Calculations on a (111) slab of CeSn3 (space group Pm-3m, no. 221) (10.9 Å thick film) with r2SCAN+D3(BJ) yield a work function of 3.81 eV.
Calculations on NaScAg2As2 (space group P-62m, no. 189) with LDA (remark: doubtful: it includes the strain energy of another functional's geometry) yield an energy of formation of -0.53 eV/atom.
Calculations on the (11-20) surface of MoCoNiSi3 (space group R3m) (3.8 Å film) with GGA-PBEsol yield a surface energy of 1.92 J/m2.
With PBE+D3(BJ), we obtain for Ag2CuAl2 (space group C2/m, no. 12) (remark: doubtful: it includes the strain energy of another functional's geometry) an energy of formation of -0.05 eV/atom.
Calculations on a (11-20) slab of MgZnTe2 (space group R3m, no. 160) (6.6 Å thick film) with HSE06@PBE yield a calculated smallest direct gap of 2.834 eV.
Calculations on a (10-10) slab of 4H-SiC (H-passivated thin film, t = 8.0 Å) with LDA (remark: doubtful: it includes the strain energy of another functional's geometry) yield a surface energy relative to the bulk and H2 molecules of -0.150 J/m².
With PBE+rVV10L, we obtain for a two-dimensional (2D) nanosheet of 1T-HfS2 (number of layers: 3) a calculated smallest direct gap of 1.940 eV.
Calculations on a (11-20) slab of MgCd3S2Te2 (space group R3m, no. 160) (6.5 Å thick film) with r²SCAN yield a calculated band gap of 2.13 eV.